Calculated properties

DFT-r2SCAN run on hexagonal vanadium disilicide [P6222, hexagonal], V_Si–Br complex, Br adjacent to 5 V and 9 Si finished: partial charge on bromine from Bader analysis = -0.75 e, Br Bader volume = 16.7 Å³